scheelite-type CaMoO₄ (I4₁/a, No. 88), substitutional Lu on the Ca site, 1 in 8 / DFT-PBEsol (remark: doubtful: the moment doesn't fit the electron count, so bands are partly filled on this k-mesh) / total spin moment ms of the cell 0.782 μB / largest atomic spin magnetic moment 0.143 μB
chalcopyrite CdSb₂Si, substitutional vanadium on the Si site, 1 in 8 / DFT-PBEsol (remark: doubtful: the moment doesn't fit the electron count, so bands are partly filled on this k-mesh) / total spin moment ms of the cell 1.186 μB / largest atomic spin magnetic moment 1.436 μB
kesterite-type Cu₂S₄SnZn, substitutional Rh on the Sn site, 1 in 4 / r2SCAN+rVV10 (remark: doubtful) / total spin moment ms of the cell 1 μB / largest atomic spin magnetic moment 0.600 μB
orthorhombic Al₂AsIn₃Sb₄ (Imm2, No. 44), neutral Al monovacancy (next to 2 As and 2 Sb), 30-atom cell / DFT (LDA) (remark: doubtful) / total spin moment ms of the cell 0.000 μB / largest atomic spin magnetic moment 0.000 μB
K2Ca2SbBi (P4mm), neutral K vacancy (next to 1 Sb), 24-atom cell / DFT (LDA) (remark: doubtful) / total spin moment ms of the cell 0.001 μB / largest atomic spin magnetic moment 0.000 μB
monoclinic Ga₃In₃N₈Sc₂ (Cm, No. 8), neutral Ga monovacancy (site 1 of 3), 32-atom cell / r2SCAN+rVV10 (remark: doubtful: the cell, or its vacuum, may be too small for this result) / total spin moment ms of the cell 1 μB / largest atomic spin magnetic moment 0.275 μB
tetragonal AmClO (P4/nmm, No. 129), neutral Li in an interstitial position, 24-atom cell / DFT (r2SCAN) / total spin moment ms of the cell 49 μB / largest atomic spin magnetic moment 6.131 μB
trigonal SSb₃Te₂ (P-3m1, No. 164), neutral B in an interstitial position, 48-atom cell / rVV10 (remark: doubtful) / total spin moment ms of the cell 0.176 μB / largest atomic spin magnetic moment 0.028 μB
Fe3B7O13Cl (R3c), neutral B vacancy (site 2 of 3), 48-atom cell / PBEsol+SOC / total spin moment ms of the cell 26.98 μB / largest atomic spin magnetic moment 3.792 μB / largest absolute orbital contribution to an atom's magnetic moment 0.122 μB
KMgH9C2O10 (P-1), neutral H vacancy (site 1 of 5), 46-atom cell / DFT (LDA) / total spin moment ms of the cell 1 μB / largest atomic spin magnetic moment 0.297 μB
rhombohedral C₂CdNiO₆ (R-3, No. 148), substitutional Co on the Ni site, 1 in 7 / LDA+U / total spin moment ms of the cell 15 μB / largest atomic spin magnetic moment 2.690 μB
TiS3 (P21/m), Ge substituting for S (site 2 of 3), 1 in 24 / DFT (LDA) / total spin moment ms of the cell 0.003 μB / largest atomic spin magnetic moment 0.001 μB
tetragonal CsLiMnTe₂ (I-4m2, No. 119), neutral interstitial Mn, 45-atom cell / TASK (remark: not the ground state) / total spin moment ms of the cell 48 μB / largest atomic spin magnetic moment 4.526 μB
rhombohedral CMgN₂ (R-3m, No. 166), substitutional Cr on the Mg site, 1 in 16 / DFT-PBEsol / total spin moment ms of the cell 4.002 μB / largest atomic spin magnetic moment 3.437 μB
scheelite-type LuO₄V (I4₁/a, No. 88), substitutional Ti on the vanadium site, 1 in 4 / r2SCAN+D3(BJ)-ATM / total spin moment ms of the cell 1 μB / largest atomic spin magnetic moment 0.159 μB
beta-NaFeO2-type MgN₂Si, substitutional Au on the Si site, 6.25% Au / DFT (r2SCAN) / total spin moment ms of the cell 3 μB / largest atomic spin magnetic moment 0.652 μB
tetragonal MgO₃Zn₂ (I-4m2, No. 119), neutral Mg monovacancy, 30-atom cell / optB88-vdW / total spin moment ms of the cell 2 μB / largest atomic spin magnetic moment 0.292 μB
chalcopyrite AlCuSe₂, substitutional Ni on the Cu site, 1 in 16 / r2SCAN+rVV10 / total spin moment ms of the cell 1 μB / largest atomic spin magnetic moment 0.898 μB
MnGa2S2Se2 (P1), In substituting for Ga (site 2 of 2), 1 in 10 / r2SCAN+rVV10 / total spin moment ms of the cell 25 μB / largest atomic spin magnetic moment 4.374 μB
rhombohedral AsCa₂I (R-3m, No. 166), neutral Ca monovacancy, 28-atom cell / DFT (r2SCAN) / total spin moment ms of the cell 2 μB / largest atomic spin magnetic moment 0.377 μB
cubic Ag₃NaSe₄Zr (P-43m, No. 215), neutral antisite Se on the Ag sublattice, 36-atom cell / DFT (r2SCAN) / total spin moment ms of the cell 0.999 μB / largest atomic spin magnetic moment 0.220 μB
monoclinic AgBr₃Pb (Pm, No. 6), neutral Br monovacancy (site 1 of 3), 35-atom cell / DFT-PBEsol / total spin moment ms of the cell 1 μB / largest atomic spin magnetic moment 0.179 μB
orthorhombic AgK₂Se₄V (Fddd, No. 70), substitutional As on the Se site, 1 in 16 / r2SCAN+rVV10 / total spin moment ms of the cell 1 μB / largest atomic spin magnetic moment 0.310 μB
triclinic FeHO₂ (P1, No. 1), neutral O monovacancy (site 4 of 4), 32-atom cell / optB88-vdW / total spin moment ms of the cell 0.000 μB / largest atomic spin magnetic moment 3.644 μB